Calculated properties

crystal, symmetry, system, theory, theoretical lowest direct bandgap [eV], lab value
In3GaAlP2As3, Cm, -, HSE06@PBE, 1.123, -
MgZnSn2O6, R3, -, mBJ, 3.722, -
cubic BaTiO3, Pm-3m, "+4.5% uniaxial strain along [001], other dimensions held", GW (G₀W₀@PBEsol), 3.155, "unstrained BaTiO3 (Pm-3m): band gap = 3.41 eV (thermal gap from high-temperature equilibrium conductivity (above 600 C), conductivity minimum vs PO2)"
PbTiO3, R3m, on the lattice of BaTiO3, DFT-PBE, 2.374, -
PbFCl-type BaFI, -, +0.8% [100] uniaxial strain, HSE06@PBE, 4.813, -
GeSi6C7, R3m, -, HSE06+D3(BJ), 4.103, -
Zn4S3O, Cm, -, WC, 0.669, -
CsPbI3, I4/mcm, -, DFT-PBE, 1.415, -